Calculated properties

the RPA on the volume (on r2SCAN's orbitals) run on Sc3Ge (scandium germanide) (space group Pnma, #62) finished: volume in the random-phase approximation = 21.95 Å³ per atom